Simulation summary

| formula | case | functional | remark | result |
|---|---|---|---|---|
| bare In0.5Ga0.5As (110) substrate | S atom (bonded to 2 H, and to Ga of the surface) of intact adsorbed H2S, adsorbate coverage of 0.69 per nm² | r2SCAN ΔSCF on r2SCAN+rVV10 geometries | not checked against measurements; the alloy is an ordered stand-in | core-level S 2p3/2 binding-energy shift (relative to S bonded to 2 H in gaseous H2S) -1.82 eV; initial-state part of the S 2p3/2 shift (relative to S bonded to 2 H in gaseous H2S) 1.38 eV; final-state (screening) part of the S 2p3/2 shift (relative to S bonded to 2 H in gaseous H2S) -3.20 eV |
| bare anatase TiO2(101) | S atom (bonded to H and C, and to Ti of the surface) of intact adsorbed MeSH, coverage 0.86 per nm² | PBEsol ΔSCF on r2SCAN+rVV10 geometries | not checked against measurements | core-level S 2p3/2 binding-energy shift (relative to S bonded to H and C in gaseous MeSH) -0.30 eV |